{"formula": "Al2TiTe5", "sg": "P2_1/m, No. 11", "xc": "r²SCAN+rVV10", "remark": "the magnetic order is undecided", "magnetic moment per atom [Bohr magnetons per atom]": 0.02}
{"formula": "LuMnCoSi2", "sg": "P4/nmm, No. 129", "xc": "DFT (PBEsol)", "magnetic moment per atom [Bohr magnetons per atom]": 0.00}
{"formula": "FrWCl7", "sg": "P2_12_12_1, No. 19", "xc": "r2SCAN meta-GGA", "magnetic moment per atom [Bohr magnetons per atom]": 0.00}
{"formula": "Cd2CoO4", "sg": "Fddd, No. 70", "xc": "r2SCAN meta-GGA", "magnetic moment per atom [Bohr magnetons per atom]": 0.00}
{"formula": "SbSe2", "sg": "C2/m, No. 12", "xc": "r²SCAN+rVV10", "magnetic moment per atom [Bohr magnetons per atom]": 0.00}
{"formula": "AuGeSe3", "sg": "P4/nmm", "xc": "r²SCAN+rVV10", "magnetic moment per atom [Bohr magnetons per atom]": 0.00}
{"formula": "Co2MnO5(OH)", "sg": "Cm", "xc": "r2SCAN meta-GGA", "remark": "the magnetic order is undecided", "magnetic moment per atom [Bohr magnetons per atom]": 0.20}
{"formula": "SrBiCoSbO6", "sg": "R3", "xc": "r²SCAN+U", "magnetic moment per atom [Bohr magnetons per atom]": 0.00}
{"formula": "Li2V(PO4)F2", "sg": "P21/c", "xc": "r²SCAN+U", "remark": "the magnetic order is undecided", "magnetic moment per atom [Bohr magnetons per atom]": 0.20}
{"formula": "HgThSe4", "sg": "C2/m, No. 12", "xc": "r²SCAN+rVV10", "magnetic moment per atom [Bohr magnetons per atom]": 0.00}
{"formula": "Sr2TaWO6", "sg": "I4/m", "xc": "r2SCAN meta-GGA", "magnetic moment per atom [Bohr magnetons per atom]": 0.00}
{"formula": "SrIrO3", "sg": "Cmcm, No. 63", "xc": "r2SCAN meta-GGA", "magnetic moment per atom [Bohr magnetons per atom]": 0.00}